DFT results

Crystal, Space group, System, Functional, Result
Ta2NbC3, P-3m1, "(10-10) surface, 10.9 Å film", PBEsol, mean distance to the nearest neighbour 2.114 Å; distance between the film's outermost nuclei 9.678 Å; shortest distance between two atoms 2.012 Å
InScS3, "P63/mmc, no. 194", "(10-10) surface plane, t_film = 10.8 Å", PBE, mean distance to the nearest neighbour 2.522 Å; distance between the film's outermost nuclei 9.472 Å; shortest distance between two atoms 2.385 Å
Hf2ZrSe4S2, -, sheet, PBEsol, mean distance to the nearest neighbour 2.584 Å; height between the outermost atoms 3.193 Å; lattice constant a 6.378 Å; lattice constant b 11.04 Å; mean distance from Se to its 3 nearest neighbours 2.666 Å; mean distance from S to its 3 nearest neighbours 2.530 Å
SiO2, P21, "(100) surface, 13.1 Å film", PBEsol, mean distance to the nearest neighbour 1.589 Å; distance between the film's outermost nuclei 11.53 Å; shortest distance between two atoms 1.533 Å
rutile ruthenium dioxide, -, "(100) surface plane, t_film = 8.9 Å", PBEsol, mean distance to the nearest neighbour 1.911 Å; distance between the film's outermost nuclei 8.634 Å; shortest distance between two atoms 1.890 Å
HfWO4, Cmmm, "(010) surface, 14.0 Å film", PBE, mean distance to the nearest neighbour 2.012 Å; distance between the film's outermost nuclei 13.18 Å; shortest distance between two atoms 1.911 Å
scheelite zirconium germanate, -, "(001) surface plane, t_film = 5.3 Å", PBEsol, mean distance to the nearest neighbour 1.843 Å; distance between the film's outermost nuclei 4.374 Å; shortest distance between two atoms 1.798 Å
Li2ReCl6, "R-3, no. 148", "two-dimensional structure, 2-layer", PBE+D3(BJ), mean distance to the nearest neighbour 2.403 Å; height between the outermost atoms 8.541 Å; mean spacing of the layers 5.797 Å